1. largely disordered Zr3Ir/HfO2 interface, with 7 O/nm² at the interface: r2SCAN with HSE06 band edges (remark: a learned potential made the glass; doubtful) hole barrier 4.435 eV
2. crystalline Ti3NbN4/Al2O3 interface, with 4.5 O/nm² at the interface: r2SCAN with HSE06 band edges (remark: a learned potential made the glass; doubtful) hole barrier 2.816 eV
3. Mo3Hf/Al2O3 interface: r2SCAN with HSE06 band edges (remark: a learned potential made the glass; doubtful) hole barrier 4.456 eV
4. crystalline NbAlN2/Al2O3 interface, with 4.5 O/nm² at the interface: r2SCAN with HSE06 band edges (remark: a learned potential made the glass; doubtful) hole barrier 3.81 eV